DFT results

Compound & System & Theory & Remark & Result \\
\hline
hydrolytic Si–Br bond cleavage by aqueous acid (H3O⁺) in the Si(SiH3)3–Br cluster model of halogen-etched Si & 4 further explicit waters, etchant at 1 mol/L, associative path & r2SCAN-D4/SMD//B3LYP-D4 & this method missed its lab check; rough, as its top isn't a saddle; probably too high, as the hydronium must stay beside the bond & largest free energy barrier at 25 °C measured from the reactants or any preceding minimum 53.4 kJ/mol; log10 of the Eyring rate constant per bond (s⁻¹) at 25 °C and 1 M etchant 3.4 \\
the aqueous cleavage of the B-O bond of B(OH)2-OSi(OH)3 (a cluster model of borosilicate glass) by OH⁻ & no further explicit waters, etchant at 1 mol/L, associative path & ωB97M-V/C-PCM//B3LYP-D4 & this method missed its lab check; with so few waters the barrier may be far off & largest free energy barrier at 25 °C measured from the reactants or any preceding minimum 61.0 kJ/mol; log10 of the Eyring rate constant per bond (s⁻¹) at 25 °C and 1 M etchant 2.1 \\
aqueous cleavage of the Si-H bond of Si(OH)-H at an edge of a ten-atom, H-capped silicon cage mimicking a (100) face, by NH2O⁻ & 3 further explicit waters, etchant at 1 mol/L, associative path & PBE0-D3(BJ)/SMD//B3LYP-D4 & this method missed its lab check & largest free energy barrier at 25 °C measured from the reactants or any preceding minimum 55.5 kJ/mol; log10 of the Eyring rate constant per bond (s⁻¹) at 25 °C and 1 M etchant 3.1 \\
the aqueous cleavage of the Zn-Se bond of Zn(OH)(H2O)2-SeH (a cluster model of ZnSe) by acid hydrolysis with H3O⁺ & 3 further explicit waters, etchant at 1 mol/L, hydrolysis & ωB97M-V/SMD//B3LYP-D4 & this method missed its lab check; the metal has fewer neighbors than in many solids, so may react far more easily than its film; the metal may hold too few waters; ωB97M-V's barriers on metals are below measured ones & largest free energy barrier at 25 °C measured from the reactants or any preceding minimum 46.3 kJ/mol; log10 of the Eyring rate constant per bond (s⁻¹) at 25 °C and 1 M etchant 4.7 \\
H3O⁺-assisted cleavage of the Y–O bond by HF in water for the YF2(H2O)-OY(OH)2(H2O) cluster model of Y2O3 & 3 further explicit waters, etchant at 1 mol/L, its parts already together, a path on which the metal first binds the new group & ωB97M-V/C-PCM//B3LYP-D4 & this method missed its lab check; the metal has fewer neighbors than in many solids, so may react far more easily than its film; the metal may hold too few waters; ωB97M-V's barriers on metals are below measured ones; forms with a further bridge, which can be much lower, were left out & largest free energy barrier at 25 °C measured from the reactants or any preceding minimum 40.2 kJ/mol; log₁₀(k_TST/s⁻¹) per bond (25 °C, [preassociated etchant] = 1 M) 5.8 \\
breaking of the Hf-O bond by H3PO4(aq) in hafnium silicate modeled as the cluster HfF3-OSi(OH)3 & 3 further explicit waters, etchant at 1 mol/L, an alternative to the lowest path found, a path on which the metal first binds the new group & r2SCAN-D4/SMD//B3LYP-D4 & this method missed its lab check; the metal has fewer neighbors than in many solids, so may react far more easily than its film; the metal may hold too few waters; ωB97M-V's barriers on metals are below measured ones; forms with a further bridge, which can be much lower, were left out & largest free energy barrier at 25 °C measured from the reactants or any preceding minimum 40.3 kJ/mol \\
Ti–O bond cleavage in TiF3-OTi(OH)3 (a cluster model of TiO2) by HF2⁻ in aqueous solution & 3 further explicit waters, etchant at 1 mol/L, an alternative to the lowest path found, a path on which the metal first binds the new group & ωB97M-V/SMD//B3LYP-D4 & this method missed its lab check; the metal has fewer neighbors than in many solids, so may react far more easily than its film; the metal may hold too few waters; ωB97M-V's barriers on metals are below measured ones; forms with a further bridge, which can be much lower, were left out & largest free energy barrier at 25 °C measured from the reactants or any preceding minimum 74.8 kJ/mol \\
In–O bond cleavage in In(OH)2(H2O)-OIn(OH)2(H2O) (a cluster model of In2O3) by OH⁻ in aqueous solution & 3 further explicit waters, etchant at 1 mol/L, hydrolysis & ωB97M-V/SMD//B3LYP-D4 & this method missed its lab check; the metal has fewer neighbors than in many solids, so may react far more easily than its film; the metal may hold too few waters; ωB97M-V's barriers on metals are below measured ones; forms with a further bridge, which can be much lower, were left out & largest free energy barrier at 25 °C measured from the reactants or any preceding minimum 32.7 kJ/mol; log10 of the Eyring rate constant per bond (s⁻¹) at 25 °C and 1 M etchant 7.1 \\
Si-Ge bond breaking by H2O in the water-solvated SiH2(GeH3)-GeH3 cluster model of SiGe & 4 further explicit waters, in pure water, direct path with no adduct & ωB97M-V/C-PCM//B3LYP-D4 & this method missed its lab check; ωB97M-V's barriers for Ge and SiGe are far above those from measured etch rates & largest free energy barrier at 25 °C measured from the reactants or any preceding minimum 130.6 kJ/mol; log10 of the Eyring rate constant per bond (s⁻¹) in pure water at 25 °C -10.1 \\
Si–H oxidation in Si(SiH3)2(OH)–H (Si cluster model) by H2SO5(aq) & 3 further explicit waters, etchant at 1 mol/L, its parts already together, an alternative to the lowest path found, one-step oxidation & LC-ωPBE-D3(BJ)/SMD//B3LYP-D4 & this method missed its lab check & largest free energy barrier at 25 °C measured from the reactants or any preceding minimum 141.5 kJ/mol \\
the aqueous cleavage of the Si-O bond of Si(OSiH3)(OH)2-OSiH3 (a cluster model of SiO2) by F⁻ & 6 further explicit waters, etchant at 1 mol/L, associative path & ωB97M-V/C-PCM//B3LYP-D4 & this method missed its lab check & largest free energy barrier at 25 °C measured from the reactants or any preceding minimum 53.3 kJ/mol; log10 of the Eyring rate constant per bond (s⁻¹) at 25 °C and 1 M etchant 3.5 \\
Ge–Si bond scission in Ge(SiH3)2(OH)-SiH3, a molecular model of SiGe, via acidic hydrolysis with H3O⁺ in water & 3 further explicit waters, etchant at 1 mol/L, direct path with no adduct & ωB97M-V/SMD//B3LYP-D4 & this method missed its lab check; probably too high, as the hydronium must stay beside the bond; ωB97M-V's barriers for Ge and SiGe are far above those from measured etch rates & largest free energy barrier at 25 °C measured from the reactants or any preceding minimum 181.1 kJ/mol; log10 of the Eyring rate constant per bond (s⁻¹) at 25 °C and 1 M etchant -18.9; log10 of the bimolecular Eyring rate constant per bond (L mol⁻¹ s⁻¹, 25 °C, dilute limit) -18.9 \\
the aqueous cleavage of the Si-Si bond of SiF-Si at a corner of a ten-atom cage cut from silicon and capped with H, as on a (111) face (a cluster model of silicon) by OH⁻ with N(CH3)4⁺ & 3 further explicit waters, etchant at 1 mol/L, its parts already together, associative path & LC-ωPBE-D3(BJ)/SMD//B3LYP-D4 & this method missed its lab check & largest free energy barrier at 25 °C measured from the reactants or any preceding minimum 45.8 kJ/mol; log₁₀(k_TST/s⁻¹) per bond (25 °C, [preassociated etchant] = 1 M) 4.8 \\
Si-H oxidation of SiH(OH)2-H by H2O2(aq) & 3 further explicit waters, etchant at 1 mol/L, one-step oxidation & LC-ωPBE-D3(BJ)/SMD//B3LYP-D4 & this method missed its lab check & largest free energy barrier at 25 °C measured from the reactants or any preceding minimum 131.8 kJ/mol; log10 of the Eyring rate constant per bond (s⁻¹) at 25 °C and 1 M etchant -10.3 \\
reaction of the Cl⁻ anion with MoO2(OH)–OMoO2OH (model compound for MoO3) that cleaves the Mo–O linkage in water & 3 further explicit waters, etchant at 1 mol/L, a path on which the metal first binds the new group & ωB97M-V/C-PCM//B3LYP-D4 & this method missed its lab check; the vibrations don't confirm a saddle; the metal has fewer neighbors than in many solids, so may react far more easily than its film; the metal may hold too few waters; ωB97M-V's barriers on metals are below measured ones; forms with a further bridge, which can be much lower, were left out & largest free energy barrier at 25 °C measured from the reactants or any preceding minimum 55.3 kJ/mol; log10 of the Eyring rate constant per bond (s⁻¹) at 25 °C and 1 M etchant 3.1 \\
the aqueous cleavage of the Sc-N bond of ScCl2(H2O)-NHSc(OH)2(H2O) (a cluster model of ScN) by water & 3 further explicit waters, in pure water, hydrolysis & PBE0-D3(BJ)/SMD//B3LYP-D4 & this method missed its lab check; the metal has fewer neighbors than in many solids, so may react far more easily than its film; the metal may hold too few waters; ωB97M-V's barriers on metals are below measured ones; forms with a further bridge, which can be much lower, were left out & largest free energy barrier at 25 °C measured from the reactants or any preceding minimum 58.5 kJ/mol; log10 of the Eyring rate constant per bond (s⁻¹) in pure water at 25 °C 2.5 \\